LAK + Boltzmann transport run on P-3m1 Pt2Al3(01-12) with one adsorbed H atom per cell, slab supercell with a 151 Å² surface area per side (remark: the same calculation in r2SCAN missed its lab check on pure metals) finished: 1 − p, with p the Fuchs specularity parameter (0 for specular reflection) = 0.574, current-direction-averaged slope of film resistivity versus inverse thickness per surface, thick-film limit = 16.73 μΩ cm nm, dρ/d(1/t) per surface in the thick-film limit, J ∥ [2-1-10] = 4.56 μΩ cm nm, dρ/d(1/t) per surface in the thick-film limit, J ∥ [01-1-1] = 29.01 μΩ cm nm, σd (diffuse scattering, per defect) = 7.5 Å², Δ(ρd) at 1 defect/nm², relative to the clean surface = 2.20 μΩ cm nm
rev-vdW-DF2 run on gaseous Al(C12H28NSi2)2(Me) (C12H28NSi2 has SMILES CC(C)(C)C(=C[Si](C)(C)C)[N-][Si](C)(C)C), from the crystal with space group P21/c, 4 formula units per primitive cell finished: total dipole moment = 3.17 D, mean Al–N bond distance = 1.928 Å, mean Al–C bond distance = 2.138 Å
DFT-PBEsol run on HfO₂ in the polar orthorhombic Pca2_1 structure with Al replacing 6.25% and Ce replacing 3.12% of the cations, charge-balanced by vacancies on 1.56% of the O sites, zero pressure, one Hf₂₉Al₂CeO₆₃ SQS (remark: not checked against measurements) finished: BH = 204 GPa, polycrystalline shear modulus in the Hill approximation = 95 GPa
transition-state theory on HSE06-D3(BJ)//r²SCAN+rVV10 run on H-terminated Si(001)-(2×1) under +1.5% biaxial strain, reaction SiCl2(g) + H* → SiHCl2* (insertion in a surface bond) at a surface Si atom, surface cell area 2.44 nm² (remark: not checked against measurements) finished: log k (base 10, s⁻¹) referenced to the adsorbed state, T = 800 °C = 8.8, log k (base 10, s⁻¹) referenced to the adsorbed state, T = 1000 °C = 9.4
rev-vdW-DF2//PBE0-D3(BJ) run on gas-phase reaction MoO2Cl2 → MoOCl2 + O (remark: not checked against measurements) finished: reaction enthalpy ΔrH at T = 298 K = 674.5 kJ mol⁻¹
DFT-PBEsol run on cation-codoped polar orthorhombic Hf₀.₅Zr₀.₅O₂ containing Ga (12.5% of cation sites) and Nb (12.5% of cation sites), fully relaxed, one Hf₁₂Zr₁₂Ga₄Nb₄O₆₄ special quasirandom structure (SQS), single-domain, x_1 along the long axis and x_3 along P, with P referenced to fluorite (remark: not checked against measurements) finished: 31 component of the piezoelectric stress tensor e = -3.31 C/m2, 32 component of the piezoelectric stress tensor e = -2.30 C/m2, 15 component of the piezoelectric stress tensor e = -0.53 C/m2, 24 component of the piezoelectric stress tensor e = 0.94 C/m2
ωB97M-V//ωB97X-D3(BJ) run on gas-phase dissociative ionization e⁻ + AlMe2(CH2SiMe3) → AlMe(CH2SiMe3)⁺ (rearranged) + CH3 + 2 e⁻ (remark: not checked against measurements) finished: thermochemical reaction threshold ΔE(0 K) = 9.16 eV
ωB97M-V without VV10//ωB97X-D3(BJ) run on gaseous MoOCl(NEtMe), name: chloro(ethylmethylamido)oxomolybdenum (remark: a ground state's spin is unsure) finished: total dipole moment = 4.47 D
LAK on r²SCAN geometries run on R3m-structured InGaZnO₄ with 7.7×10²⁰ Ti atoms per cubic centimeter in place of 6.25% of its Zn atoms, Ga/Zn layer-ordered crystal, periodic neutral dopants, pristine r2SCAN cell, no SOC (remark: not checked against measurements) finished: number of free electrons donated by each dopant atom = 2
RPBE run on Ta (Im-3m), jump of one solute Rh atom into a neighboring Ta vacancy, 2.86 Å jump with fractional vector 0.5, 0.5, 0.5 (remark: not checked against measurements) finished: activation barrier for the jump = 1.13 eV
optB88-vdW//r²SCAN+rVV10 run on amorphous WO₃ with 4.1 OH/nm² (model of the native oxide on W), reaction O-H* + Ru(EtCp)2 → O-Ru(EtCp)* + EtCpH (Ru(EtCp)2 = bis(ethylcyclopentadienyl)ruthenium) at a full inhibitor layer of butylphosphonic acid (bound by BuPO3H2 + OH* → PC4H10O3* + H2O; 1.4 per nm²), 1.46 nm² surface unit cell (remark: not checked against measurements; from a constrained structure, not a true saddle; one patch of a glass that a learned potential made) finished: ETS − E(separated reactants) = -0.15 eV, transition-state destabilization by the inhibitor (positive if raised), inhibited minus uninhibited surface at their respective best sites = 0.23 eV
ωB97X-D3(BJ) run on gaseous Al(SiHCl2)F2 finished: permanent dipole moment = 1.25 D
HSE06 (relaxed in HSE06) + transition-state theory with r²SCAN prefactors run on oxygen vacancy in amorphous indium–gallium oxide (In:Ga atomic ratio 1:2), structure 5, 180 atoms per cell (remark: a learned potential made the glass; not checked against measurements) finished: log10 of the defect diffusion coefficient in cm²/s at 100 °C, with the Fermi level at the CBM and trapping at charge 0 = -16.9, log10 of the defect diffusion coefficient in cm²/s at 200 °C, with the Fermi level at the CBM and trapping at charge 0 = -13.7, log10 of the defect diffusion coefficient in cm²/s at 300 °C, with the Fermi level at the CBM and trapping at charge 0 = -11.7, log10 of the defect diffusion coefficient in cm²/s at 400 °C, with the Fermi level at the CBM and trapping at charge 0 = -10.3
DFT-r2SCAN run on amorphous In-Ga-Zn oxide (In:Ga:Zn = 2:1:2), O atom (bonded to 1 In and 3 Zn; 3.20 Å from the defect) at interstitial H (charge +1; as a hydroxyl; nearest metals Ga at 2.4 Å, In at 2.4 Å, In at 2.7 Å, Zn at 2.8 Å and Zn at 3.0 Å) (remark: not checked against measurements; a learned potential made the glass; without the cell's charged background, about 0.2 eV higher per unit of positive charge; with the core hole its sign may differ) finished: O 1s XPS binding energy shift (initial-state approximation) referenced to the mean of all O sites in the defect-free film = 0.33 eV, ΔEB(O 1s, initial state) with respect to the same site in the defect-free cell = 0.41 eV
a collision-limit estimate on PBE0-D3(BJ) run on gas-phase reaction HfBr(NMe2)3 → Hf(NMe2)3 + Br (remark: not checked against measurements) finished: upper bound on log10(k∞/s⁻¹) at 200 °C = -35.2, upper bound on log10(k∞/s⁻¹) at 300 °C = -26.1, upper bound on log10(k∞/s⁻¹) at 400 °C = -19.7
B2GP-PLYP-D3(BJ)//ωB97X-D3(BJ) run on gas-phase dissociative ionization e⁻ + SiMe2Et → SiMe2 + C2H5⁺ + 2 e⁻ (remark: not checked against measurements) finished: thermochemical reaction threshold ΔE(0 K) = 10.61 eV
DFT-HSE06 run on interstitial H near the interface of Hf₀.₅Zr₀.₅O₂/SiO₂ on Si(001), 1.4 Å into the amorphous Hf0.5Zr0.5O2 from interface 3, the second interface of SiO2 with Hf0.5Zr0.5O2, bonded to 1 O at charge +1, bonded to 1 Hf + 1 Zr at charge -1, Fermi level at the VBM of Si, against H2 molecules (remark: one site in one model; not checked against measurements) finished: formation energy (q = +1) = -0.33 eV
DFT-r2SCAN run on L10 PdCd (remark: not checked against measurements) finished: ρ₀λ product along a (constant mean free path approximation) = 14.6 ×10⁻¹⁶ Ω m², (ρ₀λ)_c, constant mean free path = 8.53 ×10⁻¹⁶ Ω m², direction-averaged ρ₀λ product (constant mean free path approximation) = 11.8 ×10⁻¹⁶ Ω m²
PBE0-D3(BJ)//ωB97X-D3(BJ) run on gas-phase dissociation AlMe2(dmae) → AlMe2 + dmae, dmae: 2-dimethylaminoethoxo (remark: not checked against measurements) finished: ΔE_diss(0 K) = 5.52 eV
ωB97M-V/SMD//B3LYP-D4 run on HF₂⁻-mediated Si–N bond breaking in the SiF₃-NH₂ cluster model of silicon nitride in water, associative pathway, 3 additional explicit waters, etchant concentration 1 mol/L (remark: this method missed its lab check; no saddle was found, so a constrained structure stands in for it) finished: relative Gibbs energy of TS1 (Si-F formation, 25 °C, separated reactants taken as zero) = 30.6 kJ mol⁻¹
r²SCAN+rVV10 run on α-cristobalite SiO₂(101) at a single-silanol coverage of 4.9 groups/nm², etch step (*O)3SiH + HF(g) → (*O)3SiF + H2(g) (HF replacing H), 1.63 nm² supercell (remark: this method missed its lab check on barriers) finished: energy barrier from the adsorbed reactants to the transition state = 1.72 eV, relative TS energy (separated reactants = 0) = 1.03 eV, transition-state energy relative to the adsorbed products = 2.56 eV
PBEsol ΔSCF on r²SCAN geometries run on alpha-Al₂O₃ (R-3c, no. 167), germanium on the aluminum site paired with carbon on the aluminum site, charge +2, atom: Ge with 6 O at 1.87 to 1.93 Å, part of the defect (remark: such values missed their lab check) finished: Ge 2p core-level binding energy shift relative to substitutional Ge on the Al site in charge state +1 = -0.35 eV
PBEsol on r²SCAN geometries run on Mo(110)/a-Al₂O₃/Mo(110) MIM structure with 6.2 added oxygen atoms per nm², model's 47 Mo atoms bonded to 14 Mo in the electrode in a stack (remark: atoms' shifts narrowly missed their lab check; one small model of the interface; the stack has a lower, rebuilt form) finished: mean initial-state Mo 3d BE shift vs. the mean BE inside the electrode = 0.00 eV, minimum initial-state Mo 3d core-level shift relative to the mean line inside the electrode = -0.10 eV, highest initial-state Mo 3d chemical shift referenced to the mean peak position inside the electrode = 0.08 eV
rev-vdW-DF2 run on Zn(C₂H₅)F* → ZnF* + C₂H₅* on Ru(0001) (remark: this method missed its lab check; the saddle is mainly another motion than the bond's breaking) finished: forward activation barrier from the adsorbed reactant = 0.20 eV, saddle-point energy with respect to the gaseous reactant = -1.27 eV
transition-state theory on rev-vdW-DF2//r²SCAN+rVV10 run on clean TiN(100) surface, reaction CoCp(CO)2 → Co(CO)2* + C5H5* (CoCp(CO)2 = dicarbonyl(cyclopentadienyl)cobalt), at a gas pressure of 10 Pa, in a 1.16 nm² simulation cell (remark: this method missed its lab check on sticking probabilities; a higher saddle may lie on the way; a lower path may exist; the adsorbed molecule has a nearly broken bond; the saddle may be that of another motion) finished: Arrhenius activation energy for reaction from the adsorbed state (250 °C) = 1.23 eV, base-10 logarithm of the unimolecular rate constant from the adsorbed state in s⁻¹ at 250 °C = 0.7, log10 of the site-normalised forward rate (s⁻¹) at 250 °C, reverse step neglected = 0.7
r²SCAN-D4//ωB97X-D3(BJ) run on gas-phase dissociation Hacac → CH3C(CH)OH + CH3CO, parent molecule: acetylacetone (enol) (remark: not checked against measurements) finished: ΔE_diss(0 K) = 4.61 eV
transition-state theory on r²SCAN-D4//PBE0-D3(BJ) run on the gas-phase reaction SeEt2 + H2O → SeEt(OH) + C2H6 (remark: not checked against measurements; the barrier from the reactants' complex may be much higher) finished: log10(k_obs/s⁻¹) under pseudo-first-order conditions, 100 Pa co-reactant, 200 °C = -32.5, log10(k_obs/s⁻¹) under pseudo-first-order conditions, 100 Pa co-reactant, 300 °C = -26.2, log10(k_obs/s⁻¹) under pseudo-first-order conditions, 100 Pa co-reactant, 400 °C = -21.8
transition-state theory on rev-vdW-DF2//r²SCAN+rVV10 (no better than guessing on published processes) run on pristine Cu(111) against AlN(0001) whose top-layer Al atoms carry NH₂ (75%) or NH₃ (25%), initial uptake of (cyclopentadienyl)tris(dimethylamido)hafnium with no inhibitor, at 10 Pa precursor (remark: this method missed its lab check on sticking probabilities; first steps on ideal surfaces, not a film's selectivity; this approach missed its lab check on selectivity; uptake on AlN may be too high; uptake on Cu(111) may be too high) finished: base-10 logarithm of the uptake rate on Cu(111) relative to AlN at 150 °C = 24.7, base-10 logarithm of the uptake rate on Cu(111) relative to AlN at 250 °C = 20.3, base-10 logarithm of the uptake rate on Cu(111) relative to AlN at 350 °C = 17.4
HSE06 on r²SCAN geometries run on amorphous gallium-zinc oxide (1:1 Ga:Zn), Ga atom (neighbours O at 1.86, 1.87, 1.87 and 1.88 Å; nearest metal Ga at 2.84 Å; 4.26 Å from the defect) at an O vacancy (charge +1; the missing O was bonded to 2 Ga and 2 Zn; nearest metals Zn at 1.9 Å, Ga at 2.0 Å, Ga at 2.5 Å, Zn at 2.6 Å and Zn at 3.1 Å) (remark: a learned potential made the glass; this form is never the stable one in HSE06) finished: s-projected atomic spin population (PAW sphere) = 0.004 electrons, on-site p spin magnetisation within the PAW radius = 0.005 electrons, l = 2 spin population in the atom's PAW augmentation sphere = 0.001 electrons
binary-encounter-Bethe (BEB) theory on Hartree-Fock orbitals with an ωB97M-V threshold run on gaseous Si(CH2tBu)Cl3, name: trichloro(neopentyl)silane (remark: not checked against measurements) finished: maximum total EI cross section = 24.0 Å², electron energy at the ionization cross section maximum = 74 eV
LAK run on HfRh₃B (Pm-3m, no. 221), DFT-r2SCAN optimised crystal structure (remark: its Fermi surface is small, so slight doping could change this greatly; it has a gap, or nearly one, in some functional, so may be no metal) finished: Sharvin conductance per unit area through the (001) plane = 0.00994 ×10¹⁵ S/m², Sharvin conductance per unit area through the (110) plane = 0.0102 ×10¹⁵ S/m², Sharvin conductance per unit area through the (111) plane = 0.0102 ×10¹⁵ S/m²
B2GP-PLYP-D3(BJ)//ωB97X-D3(BJ) run on gas-phase dissociative electron attachment e⁻ + BMe(NH2) → B(NH2) + CH3⁻ (remark: not checked against measurements) finished: thermochemical reaction threshold ΔE(0 K) = 3.02 eV